DFT results

At the r²SCAN level, CdAlGaSe₃Te (P1) (+3% biaxial strain in the (100) plane) shows an E_strained − E_unstrained of 10.36 meV atom⁻¹ and a direction-averaged in-plane stress σ_ip (positive for tension) of 1.923 GPa. According to PET-MAD-S 1.6 (machine-learned potential), ordered Cd₀.₄Zn₀.₆O (Cm) (+2.4% uniaxial strain along [100], other dimensions held) has an E_strained − E_unstrained of 4.846 meV atom⁻¹ and a σ_uniaxial (tensile > 0) of 4.812 GPa.